DFT results

compound	space group	case	functional	remark	result
tetragonal holmium vanadate	I4_1/amd	-	DD-r²SCANH	4f levels left out	energy by which the lowest direct gap exceeds the band gap with the DD-r2SCANH functional 0.00 eV
monoclinic Ga3AlN4	Pm	-	r2SCAN	-	total magnetic moment per atom 0.00 μB per atom
orthorhombic ZnMoTeO6	P2_12_12	-	r²SCAN, of the electrons alone, at long wavelengths	-	optical anisotropy Δn 0.282; index of refraction (n) 2.123
CaNiN	P42/mmc	-	r2SCAN	-	formation energy -0.76 eV atom⁻¹
Ba16Hf7WO32	P4/mmm	-	PBEsol	-	mass density 7.55 g/cm³; decomposition energy ΔEd (compound minus competing phases) 23 meV/atom
Ga8Ta7MoF48	P1	-	r2SCAN	the magnetic order is undecided	total magnetic moment per atom 0.02 μB per atom
Cs12Pb11CrBr24Cl12	P-1	-	r2SCAN	the magnetic order is undecided	total magnetic moment per atom 0.07 μB per atom
monoclinic WTeO6	P2_1/c	-	HSE06	-	computed VBM–CBM gap 3.45 eV
Pb3GeTe4	P4/mmm	(210) surface	r²SCAN+rVV10	perhaps lowered by a distortion	surface energy 0.33 J/m^2
tetragonal Zn8Ga16Ge7N32Po	I-42m	-	r²SCANh	-	formation energy -0.42 eV atom⁻¹
spinel cadmium aluminum oxide	-	-	r2SCAN	-	modulus of rigidity 72 GPa; elastic modulus 192 GPa
rhombohedral Bi2Sb2S3	R-3m	(10-110) slab	RPBE	-	H adsorption energy (RPBE) 0.13 eV
Ta2VO6	P42/mnm	-	r²SCAN+U	-	modulus of rigidity 93 GPa; elastic modulus 243 GPa
cubic Ba3SbI3	I4_132	-	HSE06	-	computed minimum direct energy gap 1.93 eV; computed Eg (with SOC) 1.81 eV
CaMgBi	P4/nmm	-	r²SCAN+rVV10	-	B0 38 GPa
Y3CoO6	Cmc21	-	r²SCAN+U	-	modulus of rigidity 59 GPa; elastic modulus 156 GPa